Simulation summary

Hg3Cd3SSe5 (space group #156) | vdW-DF-cx | heat of formation: -0.4 eV/atom
GaPt6Mg (space group #123) | HSE06 | heat of formation: -0.6 eV/atom